Simulation summary

- gallium zinc oxide (amorphous, 5 Ga per 1 Zn), Ga atom (with a share of the trapped electrons; neighbours O at 1.97, 1.97, 2.04 and 2.08 Å; nearest metal Ga at 2.44 Å; 2.24 Å from the defect) at interstitial H (charge -1; as a hydroxyl; nearest metals Ga at 2.2 Å, Zn at 2.5 Å, Ga at 2.5 Å, Ga at 2.7 Å and Ga at 3.1 Å): DFT-r2SCAN (remark: not checked against measurements; a learned potential made the glass; metals trap two of the electrons; includes a lasting rearrangement of the glass; without the cell's charged background, about 0.2 eV higher per unit of positive charge; with the core hole its sign may differ) Ga 1s XPS binding energy shift (initial-state approximation) referenced to the mean of all Ga sites in the defect-free film -0.12 eV, initial-state Ga 1s core-level binding energy shift relative to the same atom in the defect-free structure -0.23 eV
- amorphous Ga2O3, Ga atom (bonded to 4 O and 1 H; to 4 O without the defect; 1.78 Å from the defect) at interstitial H (charge -1; as H on metal; nearest metals Ga at 1.6 Å, Ga at 1.8 Å, Ga at 2.8 Å, Ga at 2.9 Å and Ga at 3.0 Å): DFT-r2SCAN (remark: not checked against measurements; a learned potential made the glass; usually not the lowest form at this charge; without the cell's charged background, about 0.2 eV higher per unit of positive charge; with the core hole its sign may differ) Ga 1s XPS binding energy shift (initial-state approximation) referenced to the mean of all Ga sites in the defect-free film -0.34 eV, initial-state Ga 1s core-level binding energy shift relative to the same atom in the defect-free structure -0.25 eV
- indium gallium oxide (amorphous, 1 In per 1 Ga), Ga atom (bonded to 4 O; 2.80 Å from the defect) at an O vacancy (charge +2; the missing O was bonded to 1 In and 2 Ga; nearest metals In at 2.2 Å, Ga at 2.4 Å, Ga at 2.8 Å, In at 2.9 Å and In at 3.4 Å): DFT-r2SCAN (remark: not checked against measurements; a learned potential made the glass; includes a lasting rearrangement of the glass; without the cell's charged background, about 0.2 eV higher per unit of positive charge; with the core hole its sign may differ) Ga 1s XPS binding energy shift (initial-state approximation) referenced to the mean of all Ga sites in the defect-free film -0.16 eV, initial-state Ga 1s core-level binding energy shift relative to the same atom in the defect-free structure -0.01 eV
- indium gallium oxide (amorphous, 1 In per 5 Ga), Ga atom (bonded to 5 O; to 4 O without the defect; 3.64 Å from the defect) at an O vacancy (charge +2; the missing O was bonded to 3 Ga; nearest metals Ga at 1.8 Å, Ga at 1.9 Å, Ga at 3.3 Å, Ga at 3.5 Å and Ga at 3.6 Å): DFT-r2SCAN (remark: not checked against measurements; a learned potential made the glass; includes a lasting rearrangement of the glass; without the cell's charged background, about 0.2 eV higher per unit of positive charge; with the core hole its sign may differ) Ga 1s XPS binding energy shift (initial-state approximation) referenced to the mean of all Ga sites in the defect-free film -0.02 eV, initial-state Ga 1s core-level binding energy shift relative to the same atom in the defect-free structure -0.01 eV
- amorphous Ga-Zn oxide (Ga:Zn = 1:1), Ga atom (bonded to 4 O; 2.97 Å from the defect) at an O vacancy (charge 0; the missing O was bonded to 1 Ga and 3 Zn; nearest metals Zn at 1.6 Å, Ga at 1.6 Å, Zn at 1.8 Å, Ga at 3.0 Å and Zn at 3.0 Å): DFT-r2SCAN (remark: not checked against measurements; a learned potential made the glass; with the core hole its sign may differ) Ga 1s XPS binding energy shift (initial-state approximation) referenced to the mean of all Ga sites in the defect-free film -0.18 eV, initial-state Ga 1s core-level binding energy shift relative to the same atom in the defect-free structure -0.10 eV
- underdense amorphous InGaZnO₄ of density 5.24 g/cm³, Ga atom (bonded to 4 O; 3.69 Å from the defect) at interstitial H (charge +1; as a hydroxyl; nearest metals Zn at 2.5 Å, Zn at 2.6 Å, Ga at 3.3 Å, Zn at 3.4 Å and In at 3.4 Å): DFT-r2SCAN (remark: not checked against measurements; a learned potential made the glass; includes a lasting rearrangement of the glass; without the cell's charged background, about 0.2 eV higher per unit of positive charge; with the core hole its sign may differ) Ga 1s XPS binding energy shift (initial-state approximation) referenced to the mean of all Ga sites in the defect-free film -0.16 eV, initial-state Ga 1s core-level binding energy shift relative to the same atom in the defect-free structure -0.07 eV
- amorphous In-Ga-Zn-O (In:Ga:Zn = 2:3:1), Ga atom (bonded to 4 O; 3.37 Å from the defect) at interstitial H (charge +1; as a hydroxyl; nearest metals Ga at 2.6 Å, Zn at 2.6 Å, In at 2.7 Å, In at 2.7 Å and In at 2.7 Å): DFT-r2SCAN (remark: not checked against measurements; a learned potential made the glass; the structure isn't a minimum in HSE06; includes a lasting rearrangement of the glass; without the cell's charged background, about 0.2 eV higher per unit of positive charge; with the core hole its sign may differ) Ga 1s XPS binding energy shift (initial-state approximation) referenced to the mean of all Ga sites in the defect-free film -0.13 eV, initial-state Ga 1s core-level binding energy shift relative to the same atom in the defect-free structure -0.27 eV
- amorphous Ga-Zn oxide (Ga:Zn = 2:1), Ga atom (bonded to 4 O; 3.94 Å from the defect) at interstitial H (charge -1; as a hydroxyl; nearest metals Ga at 2.4 Å, Zn at 2.5 Å, Zn at 2.7 Å, Ga at 3.2 Å and Ga at 3.2 Å): DFT-r2SCAN (remark: not checked against measurements; a learned potential made the glass; metals trap two of the electrons; without the cell's charged background, about 0.2 eV higher per unit of positive charge; with the core hole its sign may differ) Ga 1s XPS binding energy shift (initial-state approximation) referenced to the mean of all Ga sites in the defect-free film 0.06 eV, initial-state Ga 1s core-level binding energy shift relative to the same atom in the defect-free structure -0.20 eV
- indium gallium oxide (amorphous, 3 In per 1 Ga), Ga atom (bonded to 4 O; 3.98 Å from the defect) at an O vacancy with one H 3.7 Å away (charge -1; as H on metal; the missing O was bonded to 2 In and 1 Ga; the metals nearest to the vacant site are In at 2.0 Å, In at 2.0 Å, In at 3.4 Å, In at 3.4 Å and In at 3.5 Å): DFT-r2SCAN (remark: not checked against measurements; a learned potential made the glass; metals trap two of the electrons, and in HSE06 such forms are almost never as stable as charge +1; without the cell's charged background, about 0.2 eV higher per unit of positive charge; with the core hole its sign may differ) Ga 1s XPS binding energy shift (initial-state approximation) referenced to the mean of all Ga sites in the defect-free film -0.05 eV, initial-state Ga 1s core-level binding energy shift relative to the same atom in the defect-free structure -0.08 eV
- indium gallium oxide (amorphous, 1 In per 2 Ga), Ga atom (bonded to 4 O; 2.33 Å from the defect) at interstitial H (charge -1; as H on metal; nearest metals In at 1.8 Å, Ga at 2.3 Å, Ga at 2.5 Å, In at 3.0 Å and In at 3.1 Å): DFT-r2SCAN (remark: not checked against measurements; a learned potential made the glass; usually not the lowest form at this charge; without the cell's charged background, about 0.2 eV higher per unit of positive charge; with the core hole its sign may differ) Ga 1s XPS binding energy shift (initial-state approximation) referenced to the mean of all Ga sites in the defect-free film -0.11 eV, initial-state Ga 1s core-level binding energy shift relative to the same atom in the defect-free structure -0.02 eV
- amorphous In-Ga-Zn-O (In:Ga:Zn = 1:4:1), Ga atom (bonded to 4 O; 2.73 Å from the defect) at an O vacancy holding one H (charge -1; as H on metal; the missing O was bonded to 3 Ga; nearest metals Ga at 1.6 Å, Ga at 1.7 Å, Ga at 2.1 Å, Ga at 3.4 Å and Ga at 3.5 Å): DFT-r2SCAN (remark: not checked against measurements; a learned potential made the glass; metals trap two of the electrons, and in HSE06 such forms are almost never as stable as charge +1; without the cell's charged background, about 0.2 eV higher per unit of positive charge; with the core hole its sign may differ) Ga 1s XPS binding energy shift (initial-state approximation) referenced to the mean of all Ga sites in the defect-free film 0.01 eV, initial-state Ga 1s core-level binding energy shift relative to the same atom in the defect-free structure -0.02 eV